First-principles data

PBE predicts that TiZrHf2N4 (#25) (-1% biaxial strain parallel to (001)) has a density of states within about 0.2 eV of the Fermi energy of 0.353 states/eV per atom, a strain energy of 3.889 meV per atom and a mean in-plane stress σ_∥ (positive = tensile) of -5.335 GPa. PBEsol predicts that a sheet of NbWSO3 has a work function of 6.51 eV.